crystal & space group & method & result \\
\hline
barium palladium germanide BaPd2Ge2 & I4/mmm, #139 & r2SCAN & computed bandgap energy 0.00 eV \\
cubic Laves phase LuCo2 & Fd-3m & a learned potential, Reuss's bound at 300 K, on a structure that the potential relaxed and DFT didn't & bulk modulus in the Reuss approximation at 300 K computed with a machine-learned force field 115.5 GPa \\
lithium copper silicide Li9Cu5Si5 & I-4, #82 & PBEsol & net spin moment 0.00 μB per atom \\
LuH3 & Fm-3m & r2SCAN & computed bandgap energy 0.00 eV \\
cesium cadmium telluride Cs2CdTe2 & Ibam, #72 & HSE06 & computed bandgap energy 2.84 eV \\
NaBaOsH7 & C2221 & r2SCAN & total (electronic + ionic) dielectric constant 8.8 \\
intermetallic TiNb2Ga & P42/mmc, #131 & r2SCAN & net spin moment 0.00 μB per atom \\
rhodium telluride RhTe3 & C2/m, #12 & LDA & net spin moment 0.00 μB per atom \\
zirconium tin fluoride ZrSn6F16 & C2/c, #15 & r²SCAN, of the electrons alone, at long wavelengths & n_max − n_min 0.059; optical refractive index 1.754 \\
Ta4Sc2O2Se11 & P-1, #2 & r²SCAN+rVV10 & D_calc 6.46 g/cm^3; cohesive energy (E_coh) 5.49 eV atom⁻¹ \\
strontium zinc antimonide SrZnSb2 & I4/mmm, #139 & r²SCAN+rVV10, with faces that a learned potential relaxed and DFT didn't & energy of formation of a 5 nm nanocrystal based on surface slabs optimised with an ML potential instead of DFT -0.546 eV atom⁻¹ \\
sodium gold selenide NaAuSe & Pnma, #62 & r²SCAN+rVV10 & volume per atom 24.8 A^3/atom \\
platinum beryllium silicide PtBeSi & F-43m, #216 & r2SCAN & α_sol (flat surface) 16 %; −ε′/ε″ (532 nm) 3.44; optical reflectivity at a wavelength of 532 nm 85 %; luminous transmittance in daylight (10 nm film) 50 %; polarization contrast in reflectance at 532 nm 0 points \\
K2C2O4·H2O & C2/c & r²SCAN+rVV10 & D_calc 2.27 g/cm^3; energy above the lowest-energy combination of other phases 47 meV atom⁻¹; cohesive energy (E_coh) 4.84 eV atom⁻¹ \\
α-NaFeO2-type BiKS2 & - & r2SCAN & D_calc 4.75 g/cm^3; energy above the lowest-energy combination of other phases -70 meV atom⁻¹ \\
rubidium rhodium antimonide RbRh2Sb2 & I4/mmm, #139 & r²SCAN+rVV10 & net spin moment 0.00 μB per atom \\